Simulation summary

r²SCAN predicts that Ti substituting for Si at the 90° Si-core basal Shockley partial in SiC [P6$_3$mc] (4H polytype, Burgers vector 1/3⟨1-100⟩, line along ⟨11-20⟩, glide plane (0001), core structure: glide set, with the single-period reconstruction, one defect per 12.3 Å of line) has a shortest interatomic distance to Ti at the core in charge state 0 of 2.02 angstrom, a Löwdin atomic charge of Ti at the dislocation core (defect charge state 0) of 1.20 e, a distance from the dislocation core center to the most stable site, q = 0 of 2.4 angstrom and an excess Voronoi volume of its most stable site in the clean dislocation core, for charge state 0 of 6.2 %.